Within rVV10, a Bi_{Te} center (site 5 of 6) in HfMo3Se2Te6 in P3m1, no. 156 (1/24 substitution) is found to have a substitution energy of 1.37 eV.
a (10-10)-oriented Mo2CoNi2Si4 surface in P-3m1, no. 164 (9.8-Å-thick slab) was studied in r²SCAN, where its mean distance to the nearest neighbour equals 2.313 Å, its distance between the film's outermost nuclei equals 8.910 Å and its shortest distance between two atoms equals 2.148 Å.
Within HSE, a V_{K}^× center (site 1 of 2) in dipotassium diselenide (KSe) in P-62m, no. 189 (36 atoms/cell) (remark: doubtful) is found to have a net spin moment of the cell of 1 μB.
Within r²SCAN, a S_{Br} center in RbAgH2Br4 in I222, no. 23 (1/16 substitution) is found to have a net spin moment of the cell of 1 μB.
TaNb4Se2S2 in C2/m, no. 12 was studied in r²SCAN, where its lattice constant a equals 13.73 Å, its lattice constant b equals 3.379 Å, its lattice constant c equals 9.565 Å, its density equals 7.933 g/cm³, its mean distance to the nearest neighbour equals 2.553 Å and its β of the conventional cell equals 133.0 °.
A Zr_{Ti}^× center in a sheet of ZrTi3Se8 (36 atoms/cell) was studied in SCAN+rVV10, where its electron affinity equals 5.45 eV.
La2Cu2AlGa5 in Amm2, no. 38 was studied in r²SCAN, where its mean distance from Al to its 4 nearest neighbours equals 2.603 Å.
An Ag_{Cd} center (site 1 of 3) in MgCd3Hg2Te6 in P3m1, no. 156 (1/9 substitution) was studied in DFT-LDA, where its calculated gap between filled and empty levels equals 0.000 eV.